Computed values

| compound | case | theory | remark | piezoelectrically stiffened longitudinal sound velocity along the c axis [km/s] |
|---|---|---|---|---|
| wurtzite GaN co-doped with Ca (16.7% of cation sites) and Zr (16.7% of cation sites) | (0001) thin film under 0% biaxial strain, one quasirandom Ga32Ca8Zr8N48 supercell | DFT (PBEsol) | not checked against measurements | 6.45 |
| wz-ZnS with a cation-site Mg concentration of 41.7% | stress-free, Zn28Mg20S48 SQS supercell, one configuration | DFT (PBEsol) | not checked against measurements | 6.00 |
| wurtzite GaN co-doped with Sr (8.33% of cation sites) and Hf (8.33% of cation sites) | stress-free, Ga40Sr4Hf4N48 SQS supercell, one configuration | DFT (PBEsol) | not checked against measurements | 6.70 |
| wurtzite Al0.67Sc0.33N with 8.33% Hf on the cation sublattice and 8.33% C on the anion sublattice | stress-free, Al28Sc16Hf4C4N44 SQS supercell, one configuration | r2SCAN+rVV10 | - | 7.69 |